First-principles data

isolated slab with 6 metal-atom layers built from bulk ferroelectric Pca21 Hf0.5Zr0.5O2 in the (100) orientation, polar axis c, Hf and Zr in alternate planes, at -3% biaxial strain, bare / r2SCAN+rVV10 (remark: not checked against measurements) / polar displacement in the film's middle as a share of the bulk's (along the bulk's direction): 87 % / polar displacement of the cations relative to the anions in the film's middle (in-plane magnitude): 0.296 Å / polar displacement of the cations relative to the anions in the film's middle (toward the positive face): 0.005 Å
isolated slab with 8 metal-atom layers built from bulk ferroelectric Pca21 HfO2 in the (011) orientation, polar axis c, 1×2 cell, with 1 × (O²⁻ added on the positive face and O²⁻ taken off on the negative face) per 74 Å² cell / r2SCAN+rVV10 (remark: not checked against measurements) / polar displacement in the film's middle as a share of the bulk's (along the bulk's direction): 112 % / polar displacement of the cations relative to the anions in the film's middle (in-plane magnitude): 0.233 Å / polar displacement of the cations relative to the anions in the film's middle (toward the positive face): 0.222 Å
isolated slab with 5 metal-atom layers built from bulk ferroelectric Pca21 ZrO2 in the (111) orientation, polar axis c, at +3% biaxial strain, with 1 × (OH⁻ added on the positive face and H⁺ added on the negative face) per 49 Å² cell / r2SCAN+rVV10 (remark: not checked against measurements) / polar displacement in the film's middle as a share of the bulk's (along the bulk's direction): 113 % / polar displacement of the cations relative to the anions in the film's middle (in-plane magnitude): 0.221 Å / polar displacement of the cations relative to the anions in the film's middle (toward the positive face): 0.162 Å